First-principles data

Formula, System, Functional, Remark, Zero-point correction to the energy barrier (ΔZPE‡) [eV]
OH-terminated hexagonal La2O3(0001) at a coverage of 10.0 OH nm⁻², "reaction C6H6N* + H* → aniline at a full inhibitor layer of aniline (bound by aniline + OH* → C6H6N* + H2O; 3.3 per nm²), supercell area of 1.20 nm²", r²SCAN+rVV10, "the slab has a lower form; the surface has many forms, and lower ones may exist", -0.10